{"formula": "(110) tetragonal AgBO2 surface", "sg": "I-42d", "case": "4.9 Å thick film", "xc": "TASK", "ionization energy [eV]": 5.16}